Simulation summary

In5GaSe8 (space group I-4); DFT (PBEsol); electronic DOS in a window of about ±0.4 eV centered on the Fermi energy 0.254 states/eV per atom
BaCaCuZn₄Ge₃ (space group P4̄m2), +3% biaxial strain in the (001) plane, other dimensions held; PET-OMat-S (machine-learned potential); energy relative to the unstrained structure 11.60 meV atom⁻¹; avg. in-plane stress (+ = tension) 2.803 GPa
CsK₂AsO₄ (space group I4̄2m), -0.5% uniaxial strain along [110]; r2SCAN meta-GGA; cell volume per atom 20.2 Å³/atom
BeMg₃TeS₃ (space group Amm2); BEEF-vdW; calculated direct band gap 2.319 eV